Simulation summary

cubic cadmium telluride, (110) facet, slab thickness = 9.2 Å by PBE+D3 -> electron affinity 3.77 eV [experiment: CdTe (zinc blende, F-43m): electron affinity 4.3 eV]
InCr3O4Cl4 (space group Pmm2), sheet, 1 layer by rVV10 -> largest spin moment on one atom 2.420 μB
SrMgScCd, (110) thin film, thickness of about 8 Å, with substitution of the outermost Sr by La by LDA -> mean distance to the nearest neighbour 3.032 Å, height between the outermost atoms 5.317 Å, distance from a replaced site to the nearest atom of the rest of the film 3.290 Å
SnSiO4 (space group P2) by rigid-ion Morse (force field) -> volume 16.0 Å³/atom
AuCu3 (space group No. 187), neutral gold monovacancy (V_Au), 36-atom host supercell, Au-rich regime by PBEsol -> formation energy 0.30 eV
YAl4N5 (space group No. 87) by PBEsol -> electron effective mass 0.39 m_e
zinc-blende SnGe, neutral tin monovacancy (V_Sn), cell size N_atoms = 32 by r2SCAN -> density of states within about 0.4 eV of the Fermi level 0.286 states/eV per atom
ZnAl2O4 spinel (space group Fd-3m) by HSE06@PBE -> theoretical widest gap near the Fermi level 6.191 eV, theoretical gap between filled and empty levels 6.191 eV